DFT results

substitutional N at the O site in an amorphous SiO2 stack between TaN(001) electrodes with 4.0 extra O/nm², distance to the outermost electrode plane 2.3 Å, interface 1, neighbours: 1 Si, 1 Ta, sheet density 8.0×10¹³ cm⁻² by DFT (PBEsol) (remark: one site in one model; not checked against measurements) => formation energy at the metal gate Fermi level, chemical potentials from N2 and O2 molecules 2.75 eV